DFT results

When the neutral Se vacancy (4-fold site) in trigonal K3BiAs6Se12 (P-3) (44-atom supercell, referenced to the pure elements) is calculated with DFT-r2SCAN, the defect formation energy is 1.27 eV. We ran optPBE-vdW on the neutral Y self-interstitial in orthorhombic Y6Au5Sn (Cmmm) (36-atom supercell, referenced to the pure elements) (remark: doubtful: it includes the strain energy of another functional's geometry) and found that its defect formation energy is 3.21 eV. When the neutral Zr self-interstitial in monoclinic ScZr4 (C2/m) (Sc-rich limit, 30-atom supercell) is calculated with DFT-r2SCAN, the defect formation energy is 2.44 eV. We ran rev-vdW-DF2 on a neutral Pd-on-Bi antisite in rhombohedral Ca2Pd3Bi (R-3m) (24-atom supercell, referenced to the pure elements) (remark: doubtful: it includes the strain energy of another functional's geometry) and found that its defect formation energy is -0.86 eV. When a neutral Se-on-Pb antisite in tetragonal Li2PbGeSe4 (I-42m) (32-atom supercell, referenced to the pure elements) is calculated with DFT-HSE06 (remark: doubtful: it includes the strain energy of another functional's geometry), the defect formation energy is 2.34 eV. When a neutral Sn-on-Si antisite in tetragonal SnSiGe2 (P-4m2) (32-atom supercell, referenced to the pure elements) is calculated with vdW-DF-C09 (remark: doubtful: it includes the strain energy of another functional's geometry), the defect formation energy is 0.08 eV. When a neutral Na vacancy in NaSrRu2O6 (Pmc21) (40-atom cell, from the pure elements) is calculated with DFT-r2SCAN, the defect formation energy is 3.69 eV. When the neutral Sb vacancy (next to 3 B) in monoclinic InB4Sb5 (Cm) (30-atom supercell, referenced to the pure elements) is calculated with DFT-r2SCAN, the defect formation energy is 0.43 eV.